DFT results

1. adsorbate-free Mo(110), surface Mo atom (bonded to 10 Mo, and to N of the adsorbate; 0.2 Å above the adsorbate-free surface's top heavy atom) beside intact adsorbed HfCp(NMe2)3, adsorption density 0.89 nm⁻²: r2SCAN+rVV10 (remark: partly dissociated, with a bond stretched by over 18%) shortest bond length Mo-Mo 2.69 Å, longest bond length Mo-Mo 3.21 Å, bond length Mo-N (to the adsorbate) 2.23 Å